Task: estimate the r²SCAN result for Va_{La}× (14-fold site) in trigonal La9Co2Sn3 (P-3m1) (28-atom cell).
Answer: electronic density of states near the Fermi level (within about 0.4 eV) 0.830 states/eV per atom